Simulation summary

RPBE//rev-vdW-DF2 run on Co(Me-amd)2 adsorbed on Si-terminated CoSi2(111) precovered with 8.1 H per nm², 1.49 nm² cell, Me-amd: N,N'-dimethylacetamidinate (remark: the same calculation in rev-vdW-DF2 missed its lab check on clean surfaces; it may split as it lands; the layer has a lower arrangement that the search missed) finished: adsorption energy (negative if bound) = -1.78 eV
RPBE-D3//r²SCAN+rVV10 run on CF2 adsorbed on Si(100)-(2×1), with one Br on each dimer atom, coverage 0.85 per nm², intact (remark: not checked against measurements; at best metastable, as a reacted form is lower in r2SCAN+rVV10) finished: adsorption energy (negative if bound) = -0.10 eV
rev-vdW-DF2 run on CH₃* on Si-terminated NbSi₂(101̄2) precovered by CH₃O* at 7.8 nm⁻², slab area 1.53 × 10⁻¹⁴ cm² per cell (remark: this method missed its lab check on clean surfaces; the surface itself rearranges; the layer rearranges into a higher form than its reference, and a lower one may exist) finished: adsorption energy (negative if bound) = -1.69 eV, change in adsorption energy from the clean surface (positive if weaker) = 0.86 eV
RPBE-D3//r²SCAN+rVV10 run on CF₂-adsorbed graphite(0001), molecular adsorption, coverage 0.77 nm⁻² (remark: not checked against measurements) finished: adsorption energy (negative if bound) = -0.13 eV
rev-vdW-DF2//r²SCAN+rVV10 run on HCOOH adsorbed on chlorinated monoclinic HfO2(-111), with 2.3 terminal Cl and 6.9 bridging Cl per nm², coverage 0.76 per nm², intact (remark: not checked against measurements) finished: adsorption energy (negative if bound) = -0.39 eV
RPBE//rev-vdW-DF2 run on TiBr₄ on the Si-terminated TiSi₂(111) slab (Strukturbericht C54, initial H adatom density 17.6 per nm²), slab area 1.36 × 10⁻¹⁴ cm² per cell (remark: the same calculation in rev-vdW-DF2 missed its lab check on clean surfaces; the surface itself rearranges; an adsorbed state may be short-lived; the layer has a lower arrangement that the search missed; the search may have missed a lower arrangement of the layer; may include a further rebuilding of the surface) finished: adsorption energy (negative if bound) = 0.45 eV
optB88-vdW//rev-vdW-DF2 run on MoO₂(acac)2 adsorbed on Mo(110) precovered with 14.3 Al per nm², 1.75 nm² cell, acac: acetylacetonate (remark: the same calculation in rev-vdW-DF2 missed its lab check on clean surfaces) finished: adsorption energy (negative if bound) = -5.40 eV
optB88-vdW//rev-vdW-DF2 run on BH₃ on the (211) surface of iridium precovered with 14.6 fluorine atoms per nm², slab area 1.09 × 10⁻¹⁴ cm² per cell (remark: the same calculation in rev-vdW-DF2 missed its lab check on clean surfaces; the layer rearranges into a higher form than its reference, and a lower one may exist; the layer has a lower arrangement that the search missed) finished: adsorption energy (negative if bound) = -1.43 eV
rev-vdW-DF2 run on CH3 adsorbed on Al-terminated Al3Ti(110) precovered with 3.6 N(CH3)2 per nm², 1.4 nm² cell (remark: this method missed its lab check on clean surfaces) finished: adsorption energy (negative if bound) = -2.01 eV, change in adsorption energy from the clean surface (positive if weaker) = -0.07 eV
r²SCAN+rVV10//rev-vdW-DF2 run on NiCp(NO) adsorbed on Si-terminated NiSi2(111) precovered with 7.8 H per nm², slab area 1.15 × 10⁻¹⁴ cm² per cell (remark: the same calculation in rev-vdW-DF2 missed its lab check on clean surfaces; the layer rearranges into a higher form than its reference, and a lower one may exist) finished: adsorption energy (negative if bound) = -0.69 eV, change in adsorption energy from the clean surface (positive if weaker) = 1.15 eV
r²SCAN+rVV10//rev-vdW-DF2 run on CH₃OH(ads) on CH₂CHCH₂-precovered Rh(211) with a CH₂CHCH₂ areal density of 2.8 × 10^14 cm⁻², slab area 1.07 × 10⁻¹⁴ cm² per cell (remark: the same calculation in rev-vdW-DF2 missed its lab check on clean surfaces; the slab's lower magnetic state isn't used) finished: adsorption energy (negative if bound) = -0.79 eV, change in adsorption energy from the clean surface (positive if weaker) = 0.19 eV
HSE06-D3//r²SCAN+rVV10 run on trisilylamine adsorbed on bare wurtzite ZnO(10-10), coverage 0.75 per nm², intact (remark: not checked against measurements; at best metastable, as a reacted form is lower in r2SCAN+rVV10) finished: adsorption energy (negative if bound) = -1.41 eV
rev-vdW-DF2 run on Al(C2H5)3 adsorbed on Al/Co-terminated CoAl(110) precovered with 14.3 Al per nm², 0.91 nm² cell (remark: this method missed its lab check on clean surfaces; an adsorbed state may be short-lived; it may split as it lands) finished: adsorption energy (negative if bound) = -1.66 eV, change in adsorption energy from the clean surface (positive if weaker) = 0.04 eV
r²SCAN+rVV10//rev-vdW-DF2 run on SiCl3OH adsorbed on Si-terminated tetragonal WSi2(112) precovered with 12.9 O per nm², 1.24 nm² cell (remark: the same calculation in rev-vdW-DF2 missed its lab check on clean surfaces; the surface itself rearranges; it may split as it lands; may include a further rebuilding of the surface) finished: adsorption energy (negative if bound) = -1.16 eV
optB88-vdW//rev-vdW-DF2 run on adsorbed AlCl on the Al-terminated ZrAl₃(110) slab in the D0₂₃ structure (remark: the same calculation in rev-vdW-DF2 missed its lab check; some starts fell apart, so it may be short-lived) finished: adsorption energy (negative if bound) = -1.77 eV, formation energy (against Al(s), HCl(g) and H2(g)) = -1.57 eV
r²SCAN+rVV10//rev-vdW-DF2 run on Ni(iPr-amd)2 adsorbed on Ni/Si-terminated NiSi(010) (axes b < a < c), iPr-amd: N,N'-diisopropylacetamidinate (remark: the same calculation in rev-vdW-DF2 missed its lab check; the surface itself rearranges) finished: adsorption energy (negative if bound) = -4.10 eV, formation energy (against Ni(s), CH4(g), NH3(g) and H2(g)) = 12.74 eV
RPBE//rev-vdW-DF2 run on CoCp2 adsorbed on Co/Si-terminated CoSi(100) precovered with 1.9 (Cp) per nm², slab area 1.56 × 10⁻¹⁴ cm² per cell (remark: the same calculation in rev-vdW-DF2 missed its lab check on clean surfaces) finished: adsorption energy (negative if bound) = 0.00 eV, change in adsorption energy from the clean surface (positive if weaker) = 0.28 eV
r²SCAN+rVV10//rev-vdW-DF2 run on AlH3(N(CH3)3) adsorbed on Al-terminated Al3Ta(110) precovered with 17.2 Al per nm², slab area 1.4 × 10⁻¹⁴ cm² per cell (remark: the same calculation in rev-vdW-DF2 missed its lab check on clean surfaces) finished: adsorption energy (negative if bound) = -1.03 eV, change in adsorption energy from the clean surface (positive if weaker) = 0.80 eV
r²SCAN+rVV10//rev-vdW-DF2 run on SiH2I2 adsorbed on Si-terminated Mo3Si(110) precovered with 3.7 N(CH3)2 per nm², 1.35 nm² cell (remark: the same calculation in rev-vdW-DF2 missed its lab check on clean surfaces; the layer rearranges into a higher form than its reference, and a lower one may exist; the search may have missed a lower arrangement of the layer) finished: adsorption energy (negative if bound) = -1.53 eV
r²SCAN+rVV10 run on C₂H₄ on the hydroxylated (111) surface of cubic bixbyite Y₂O₃, 3.1 bridging OH nm⁻², molecular adsorption, coverage 0.52 nm⁻² (remark: not checked against measurements) finished: adsorption energy (negative if bound) = -0.49 eV
r²SCAN+rVV10//rev-vdW-DF2 run on CH3 adsorbed on Al-terminated γ-TiAl(110) precovered with 17.5 Al per nm², slab area 1.37 × 10⁻¹⁴ cm² per cell (remark: the same calculation in rev-vdW-DF2 missed its lab check on clean surfaces; the slab's lower magnetic state isn't used) finished: adsorption energy (negative if bound) = -2.04 eV, change in adsorption energy from the clean surface (positive if weaker) = -0.35 eV
RPBE//rev-vdW-DF2 run on N₂ adsorbed on Ru(0001) precovered with hexafluoroacetylacetonate at 1.3 per nm², 1.59 nm² cell, hfac: hexafluoroacetylacetonate (remark: the same calculation in rev-vdW-DF2 missed its lab check on clean surfaces) finished: adsorption energy (negative if bound) = -0.22 eV
RPBE//rev-vdW-DF2 run on SiClF₃ adsorbed on the Si-terminated HfSi(210) surface (b < c < a) (remark: the same calculation in rev-vdW-DF2 missed its lab check) finished: adsorption energy (negative if bound) = 0.11 eV, formation energy (against HF(g), SiH4(g), HCl(g) and H2(g)) = -4.05 eV
optB88-vdW//rev-vdW-DF2 run on Al(N(CH3)2)3 adsorbed on Al-terminated RuAl(100) precovered with 3.1 N(CH3)2 per nm², 1.61 nm² cell (remark: the same calculation in rev-vdW-DF2 missed its lab check on clean surfaces; the layer rearranges into a higher form than its reference, and a lower one may exist; the search may have missed a lower arrangement of the layer) finished: adsorption energy (negative if bound) = -2.48 eV, change in adsorption energy from the clean surface (positive if weaker) = 0.57 eV